formula & system & functional & remark & log10(ν / s⁻¹) of the reaction out of the adsorbed state at 250 °C & log10 of the surface reaction rate constant relative to the adsorbed state, k in s⁻¹, T = 250 °C \\
\hline
amorphous SiO2 with 4.1 OH/nm² & reaction [C11H19O2]* + Hf(NMe2)4 → NMe2* + [C11H19O2]Hf(NMe2)3 (Hf(NMe2)4 = tetrakis(dimethylamido)hafnium) at a full inhibitor layer of 2,2,6,6-tetramethyl-3,5-heptanedione (enol) (bound by Hthd + OH* → C11H19O2* + H2O; 1.4 per nm²), 1.45 nm² cell, gas at 10 Pa & transition-state theory on r2SCAN+rVV10 & not checked against measurements; a higher saddle may lie on the way; one patch of a glass that a learned potential made; the reference layer relaxed to a lower form; the slab has a lower form; with estimated vibrations & 9.9 & -21.7 \\
bare W(110) & reaction [CH2O]* + Mo(PhEt)2 → [CH2O]Mo(PhEt)* + PhEt (Mo(PhEt)2 = bis(ethylbenzene)molybdenum) at a full inhibitor layer of trimethoxy(propyl)silane (bound by Si(nPr)(OMe)3 → SiC5H13O2* + CH2O* + ½ H2; 2.0 per nm²), 1.48 nm² cell, gas at 10 Pa & transition-state theory on r2SCAN+rVV10 & not checked against measurements; from a constrained structure, not a true saddle; the true top may be higher; with estimated vibrations & 11.6 & -8.6 \\
a-Si3N4 with 4.3 NH2/nm² and 4.3 NH/nm² & reaction N-H* + Hf(MeCp)2Me2 → N-Hf(MeCp)2Me* + CH4 (Hf(MeCp)2Me2 = dimethylbis(methylcyclopentadienyl)hafnium) at a full inhibitor layer of acetic acid (bound by AcOH + NH2* → C2H3O2* + NH3; 4.3 per nm²), 1.16 nm² cell, gas at 10 Pa & transition-state theory on r2SCAN+rVV10 & not checked against measurements; its edge-sharing tetrahedra may be unusually reactive; one patch of a glass that a learned potential made; the slab has a lower form; with estimated vibrations & 11.3 & -12.9 \\
clean Cu(111) surface & reaction Ru(EtCp)2 → Ru(EtCp)* + EtCp* (Ru(EtCp)2 = bis(ethylcyclopentadienyl)ruthenium) at a full inhibitor layer of 1-octanethiol (bound by OctSH → C8H17S* + ½ H2; 6.1 per nm²), 1.48 nm² cell, gas at 10 Pa & transition-state theory on r2SCAN+rVV10 & not checked against measurements; from a constrained structure, not a true saddle; the inhibitors move aside, over an unknown barrier; with estimated vibrations & 13.9 & -106.6 \\
clean Ru(0001) surface & reaction Hf(NMe2)4 → Hf(NMe2)3* + NMe2* (Hf(NMe2)4 = tetrakis(dimethylamido)hafnium) at a full inhibitor layer of hexanethiol (bound by HexSH → C6H13S* + ½ H2; 5.7 per nm²), less one molecule per cell,, 1.57 nm² cell, gas at 10 Pa & transition-state theory on r2SCAN+rVV10 & not checked against measurements; a structure isn't fully relaxed; from a constrained structure, not a true saddle; with estimated vibrations & 8.6 & -52.2 \\
clean Mo(110) surface & reaction [C6H17N2Si]* + MoCp2H2 → H* + [C6H17N2Si]MoH(C5H5)2* (MoCp2H2 = bis(cyclopentadienyl)dihydridomolybdenum) at a full inhibitor layer of bis(dimethylamino)dimethylsilane (bound by SiMe2(NMe2)2 → SiC6H17N2* + ½ H2; 2.0 per nm²), 1.54 nm² cell, gas at 10 Pa & transition-state theory on r2SCAN+rVV10 & not checked against measurements; a structure isn't fully relaxed; from a constrained structure, not a true saddle; other bonds change too; with estimated vibrations & 11.9 & -17.6 \\
amorphous HfO2 with 6.7 OH/nm² & reaction tBuCOOH → O2CtBu* + H* (by O-H scission; tBuCOOH = pivalic acid), 1.19 nm² cell, gas at 10 Pa & transition-state theory on r2SCAN+rVV10 & this method missed its lab check on sticking probabilities; a lower path may exist; an unconfirmed saddle; one patch of a glass that a learned potential made; other bonds change too; with estimated vibrations & 12.8 & 11.6 \\
amorphous TiO2 with 4.1 OH per nm² & reaction Ru(tmm)(CO)3 → Ru(tmm)(CO)2* + CO (Ru(tmm)(CO)3 = tricarbonyl(trimethylenemethane)ruthenium) at a full inhibitor layer of acetic acid (bound by AcOH + OH* → C2H3O2* + H2O; 4.1 per nm²), less one molecule per cell,, 1.46 nm² cell, gas at 10 Pa & transition-state theory on r2SCAN+rVV10 & not checked against measurements; from a constrained structure, not a true saddle; one patch of a glass that a learned potential made; with estimated vibrations & 12.7 & -3.7 \\
clean TiN (100) facet & reaction [C2H6N]* + Mo(C6H6)2 → [C2H6N]Mo(C6H6)* + C6H6 at a full inhibitor layer of bis(dimethylamino)dimethylsilane (bound by SiMe2(NMe2)2 → SiC4H12N* + C2H6N*; 1.1 per nm²), 1.78 nm² cell, gas at 10 Pa & transition-state theory on r2SCAN+rVV10 & not checked against measurements; from a constrained structure, not a true saddle; its electronic state is in doubt; the true top may be higher; with estimated vibrations & 12.7 & -6.5 \\
Ge(100)-(2×1) with two H per dimer, one on each dimer atom & reaction Ge-H* + PH3 → Ge-PH2* + H2, 1.28 nm² cell, gas at 10 Pa & transition-state theory on r2SCAN+rVV10 & this method missed its lab check on sticking probabilities; with estimated vibrations & 11.6 & -7.6 \\
amorphous WO3 with 4.1 × 10¹⁴ OH/cm² (model of W native oxide) & reaction HfCp2Cl2 → Hf(C5H5)2Cl* + Cl* (HfCp2Cl2 = dichlorobis(cyclopentadienyl)hafnium), 1.46 nm² cell, gas at 10 Pa & transition-state theory on r2SCAN+rVV10 & this method missed its lab check on sticking probabilities; a lower path may exist; one patch of a glass that a learned potential made; with estimated vibrations & 11.7 & 9.0 \\
bare C54-TiSi2(001) slab & reaction HfCl4 → HfCl3* + Cl* at a full inhibitor layer of butanethiol (bound by BuSH → C4H9S* + H*; 5.1 per nm²), 1.57 nm² cell, gas at 10 Pa & transition-state theory on r2SCAN+rVV10 & not checked against measurements; an unconfirmed saddle; the inhibitors move aside, over an unknown barrier; the slab has a lower form; with estimated vibrations & 11.9 & -9.6 \\